Simulation summary

formula  system  method  remark  result
underdense amorphous InGaZnO₄ of density 4.75 g/cm³  Zn atom (bonded to 4 O at 1.89 to 2.12 Å), pristine structure from quench run 1  HSE06 on r2SCAN geometries  such values missed their lab check; a learned potential made the glass  quadrupole coupling C_Q of ⁶⁷Zn 24.7 MHz
amorphous In-Zn oxide (In:Zn = 1:1)  Zn atom (bonded to 4 O; 3.34 Å from the defect) at an O vacancy holding one H (charge +1; as H on metal; the missing O was bonded to 4 In; nearest metals In at 2.1 Å, In at 2.2 Å, In at 2.2 Å, In at 2.4 Å and Zn at 3.5 Å)  HSE06 on r2SCAN geometries  such values missed their lab check; a learned potential made the glass  quadrupole coupling C_Q of ⁶⁷Zn 24.7 MHz
amorphous Ga-Zn-O with Ga:Zn = 1:1  Zn atom (bonded to 4 O; 3.16 Å from the defect) at interstitial H (charge -1; as a hydroxyl; nearest metals Ga at 2.4 Å, Zn at 2.4 Å, Zn at 2.7 Å, Zn at 3.1 Å and Zn at 3.2 Å)  LAK on r2SCAN geometries  such values missed their lab check; a learned potential made the glass; metals trap two of the electrons, and in HSE06 such forms are almost never as stable as charge +1; includes a lasting rearrangement of the glass  quadrupole coupling C_Q of ⁶⁷Zn 12.8 MHz
amorphous In-Ga-Zn-O (In:Ga:Zn = 2:2:1)  Zn atom (bonded to 4 O at 1.92 to 2.17 Å), pristine structure from quench run 4  DFT-r2SCAN  such values missed their lab check; a learned potential made the glass  quadrupole coupling C_Q of ⁶⁷Zn 24.2 MHz; field-gradient asymmetry η 0.22
amorphous In-Ga-Zn oxide (In:Ga:Zn = 1:3:2)  Zn atom (bonded to 3 O; to 4 O without the defect; 3.48 Å from the defect) at interstitial H (charge -1; as a hydroxyl; nearest metals Ga at 2.4 Å, Ga at 2.5 Å, Ga at 2.5 Å, Ga at 2.7 Å and In at 3.3 Å)  DFT-r2SCAN  such values missed their lab check; a learned potential made the glass; it may ionize in a larger cell; metals trap two of the electrons, and in HSE06 such forms are almost never as stable as charge +1  quadrupole coupling C_Q of ⁶⁷Zn 43.0 MHz; field-gradient asymmetry η 0.60
amorphous In-Zn-O with In:Zn = 1:5  Zn atom (bonded to 3 O; to 4 O without the defect; 2.83 Å from the defect) at an O vacancy holding two H (charge +2; as one H on metal and a hydroxyl; the missing O was bonded to 1 In and 3 Zn; nearest metals Zn at 1.9 Å, Zn at 2.2 Å, In at 2.3 Å, Zn at 2.8 Å and Zn at 3.1 Å)  LAK on r2SCAN geometries  such values missed their lab check; a learned potential made the glass  quadrupole coupling C_Q of ⁶⁷Zn 46.8 MHz
amorphous In-Zn oxide (In:Zn = 1:3)  Zn atom (bonded to 4 O; 3.94 Å from the defect) at an O vacancy (charge +2; the missing O was bonded to 4 In; nearest metals In at 2.2 Å, In at 2.5 Å, In at 2.6 Å, In at 2.6 Å and Zn at 2.9 Å)  LAK on r2SCAN geometries  such values missed their lab check; a learned potential made the glass  quadrupole coupling C_Q of ⁶⁷Zn 21.7 MHz
amorphous In-Ga-Zn-O (In:Ga:Zn = 3:1:1)  Zn atom (neighbours O at 1.89, 1.93, 2.05 and 2.19 Å; nearest metal In at 3.12 Å; 2.07 Å from the defect) at an O vacancy (charge +2; the missing O was bonded to 2 In, 1 Ga and 1 Zn; nearest metals Zn at 2.1 Å, In at 2.4 Å, Ga at 2.5 Å, In at 2.7 Å and Zn at 3.3 Å)  DFT-r2SCAN  such values missed their lab check; a learned potential made the glass; includes a lasting rearrangement of the glass; the sign means little, as η is near 1  quadrupole coupling C_Q of ⁶⁷Zn 40.6 MHz; field-gradient asymmetry η 0.86
amorphous In-Ga-Zn-O (In:Ga:Zn = 1:1:4)  Zn atom (bonded to 4 O; 3.56 Å from the defect) at an O vacancy holding two H (charge 0; as two H on metals; the missing O was bonded to 4 Zn; nearest metals Zn at 1.9 Å, Zn at 2.0 Å, Zn at 2.1 Å, Zn at 2.1 Å and Zn at 3.7 Å)  DFT-r2SCAN  such values missed their lab check; a learned potential made the glass; includes a lasting rearrangement of the glass  quadrupole coupling C_Q of ⁶⁷Zn 28.1 MHz; field-gradient asymmetry η 0.06
amorphous In-Ga-Zn-O (In:Ga:Zn = 5:1:6)  Zn atom (bonded to 4 O; 3.95 Å from the defect) at an O vacancy (charge 0; the missing O was bonded to 2 In, 1 Ga and 1 Zn; nearest metals Ga at 1.6 Å, In at 1.8 Å, Zn at 2.3 Å, In at 2.7 Å and In at 3.5 Å)  HSE06 on r2SCAN geometries  such values missed their lab check; a learned potential made the glass  quadrupole coupling C_Q of ⁶⁷Zn -22.0 MHz
amorphous Ga-Zn-O with Ga:Zn = 1:5  Zn atom (bonded to 4 O; 2.68 Å from the defect) at interstitial H (charge +1; as a hydroxyl; nearest metals Zn at 2.3 Å, Zn at 2.4 Å, Zn at 2.5 Å, Zn at 2.7 Å and Zn at 2.7 Å)  LAK on r2SCAN geometries  such values missed their lab check; a learned potential made the glass; includes a lasting rearrangement of the glass  quadrupole coupling C_Q of ⁶⁷Zn 30.4 MHz
amorphous In-Ga-Zn oxide (In:Ga:Zn = 1:3:6)  Zn atom (bonded to 4 O; 3.60 Å from the defect) at interstitial H (charge -1; as H on metal; nearest metals Zn at 1.6 Å, Zn at 1.6 Å, In at 2.7 Å, Zn at 3.1 Å and Zn at 3.2 Å)  LAK on r2SCAN geometries  such values missed their lab check; a learned potential made the glass; usually not the lowest form at this charge; includes a lasting rearrangement of the glass  quadrupole coupling C_Q of ⁶⁷Zn -17.5 MHz
amorphous In-Ga-Zn-O (In:Ga:Zn = 4:2:3)  Zn atom (bonded to 4 O; to 5 O without the defect; 2.43 Å from the defect) at an O vacancy holding one H (charge +1; as H on metal; the missing O was bonded to 3 In and 1 Zn; nearest metals In at 2.1 Å, In at 2.3 Å, Zn at 2.4 Å, In at 2.7 Å and Zn at 3.1 Å)  LAK on r2SCAN geometries  such values missed their lab check; a learned potential made the glass  quadrupole coupling C_Q of ⁶⁷Zn 39.5 MHz
amorphous In-Ga-Zn-O (In:Ga:Zn = 2:1:3)  Zn atom (bonded to 4 O; 3.81 Å from the defect) at an O vacancy (charge 0; the missing O was bonded to 1 In, 2 Ga and 1 Zn; nearest metals Ga at 1.5 Å, In at 1.9 Å, Zn at 2.0 Å, Ga at 2.4 Å and In at 3.2 Å)  HSE06 on r2SCAN geometries  such values missed their lab check; a learned potential made the glass; the sign means little, as η is near 1  quadrupole coupling C_Q of ⁶⁷Zn -14.7 MHz